Simulation summary

According to r²SCAN, a neutral sulfur vacancy in tetragonal silver gallium sulfide (S-rich) has an energy of formation of 2.6 eV.
According to r²SCAN, the (001) surface plane of Rb2Cu2TiS4 in P4_2/mcm (a half layer of Rb termination above 2 S) (remark: The ionisation energy lies outside the usual range, so it may be wrong) has a surface formation energy of 0.3 J/m^2.
At the HSE level, the (10-1) surface plane of SnSbBS4 in P2_1 (Sn termination above S, from the bulk band edges) shows an electron affinity of 3.5 eV.
According to r²SCAN, the (11-1) surface plane of Sn3(P2O7)2 in P2_1/c (O termination above SnO, P and SnO) has a computed Eg,surf of 3.09 eV.
At the HSE level, an aluminum-on-silicon substitution in CaZrSi2O7 in C2 shows an E(−/0) - E_VBM of 1.11 eV and an E_CBM - E(−/0) of 5.48 eV.
At the r²SCAN level, the (010) surface of BaUO4 in Pbcm (ending in half a plane of O over Ba, from the bulk band edges) shows a valence band maximum below the vacuum level of 5.0 eV.
At the r²SCAN level, the (001) surface of Y4Si2O7S3 in I41/amd (ending in half a plane of S over 4 O) shows an azimuthally averaged tensile surface stress of 1.8 N/m.
At the r2SCAN with HSE06 band edges level, an oxygen self-interstitial in strontium tungstate in P4/nbm (remark: further charges may be stable) shows an E(+/2+) - E_VBM of 0.41 eV, an E_CBM - E(+/2+) of 4.93 eV, an E(0/+) - E_VBM of 1.28 eV, an E_CBM - E(0/+) of 4.06 eV, an E(2−/0) - E_VBM of 2.70 eV and an E_CBM - E(2−/0) of 2.64 eV.
At the RPA+ on r2SCAN's orbitals level, interstitial gold (Au_i) diffusion in rock salt magnesium oxide (+1 charge state) (remark: this method missed its lab check) shows an E_mig for diffusion in three dimensions of 0.34 eV.
According to HSE, an indium-on-cadmium substitution in AgCd2AlS4 in I-42m (remark: further charges may be stable) has an E(0/+) - E_VBM of 2.43 eV and an E_CBM - E(0/+) of 0.04 eV.
At the r2SCAN with HSE06 band edges level, Ca vacancy in Ca3Ge4 in P63/m (site 2a at 0 0 0.25) shows an E(−/0) - E_VBM of 0.02 eV, an E_CBM - E(−/0) of 0.68 eV, an E(2−/−) - E_VBM of 0.06 eV and an E_CBM - E(2−/−) of 0.64 eV.
According to r²SCAN, the (100) surface plane of SrIrIn4 in Pmma (a half layer of In termination above In and SrIrIn) has a work function Φ of 4.0 eV.
According to r2SCAN with HSE06 band edges, a chromium-on-gallium substitution in chalcopyrite GaAs0.5P0.5 has an E(0/+) - E_VBM of 0.40 eV, an E_CBM - E(0/+) of 1.65 eV, an E(−/0) - E_VBM of 1.01 eV, an E_CBM - E(−/0) of 1.04 eV, an E(2−/−) - E_VBM of 1.74 eV and an E_CBM - E(2−/−) of 0.31 eV.
According to r²SCAN, the (101) surface plane of α-sodium amide (H termination above Na) has an outward shift δz of outer H atoms with respect to mid-slab of 0.00 Å.
At the r²SCAN level, corundum-type indium sulfide shows a ΔEf of -0.7 eV per atom. Measurements on In2S3 (I41/amd) find a formation enthalpy of -85 kcal/mol (298 K).
According to r²SCAN, scandium sulfate in R-3c has a hull distance of 0.0 meV atom⁻¹, a crystal binding energy relative to isolated atoms of 5.25 eV per atom and a theoretical density of 2.49 g cm⁻³. Experimentally, Sc2(SO4)3 (R-3) has a density of 2.579 g/cm³.
At the r²SCAN level, an isolated Ni impurity in Mo9Se11 in P6_3/m (remark: it replaces Mo) shows a dissolution enthalpy under solute-saturated conditions of 0.37 eV and a ΔV of -1.5 Å³ per solute atom.
According to r2SCAN with HSE06 band edges, F on O's site in ScVO4 in Cmcm (site 8f at 0 0.24 0.04, in the growth that favours it most) (remark: further charges may be stable) has a defect formation energy at mid-gap of 0.02 eV.
At the r²SCAN level, a random solid solution of (LaxGd1−x)2O3 (x = 0.375) in Ia-3 shows an average La–O bond length of 2.43 Å and an average Gd–O bond length of 2.34 Å.
At the r2SCAN+rVV10 level, GdAtBr2 in C2/m shows a ΔEf of -1.8 eV per atom.
According to r²SCAN, the (100) surface plane of Heusler Pd2HfSn in Fm-3m (a half layer of Pd termination above HfSn) has an azimuthally averaged tensile surface stress of 2.2 N/m.
According to r²SCAN, the (131) surface plane of V2B3 in Cmcm (B termination above B and VB) has an outward shift δz of outer B atoms with respect to mid-slab of -0.05 Å.
At the r2SCAN+rVV10 with HSE06 band edges level, Zr on Ba's site in perovskite BaZrS3 in Pnma (in the growth that favours it most) (remark: further charges may be stable) shows a formation energy E_f of the defect with charge +2 for a Fermi level at the top of the valence band of -2.29 eV, a formation energy E_f of the defect with charge +1 for a Fermi level at the top of the valence band of -0.49 eV and a formation energy E_f of the defect with charge 0 for a Fermi level at the top of the valence band of 1.31 eV.
According to r²SCAN, the (103) surface plane of Au2Be in I4/mmm (Au termination above Be) has an azimuthally averaged tensile surface stress of 3.4 N/m.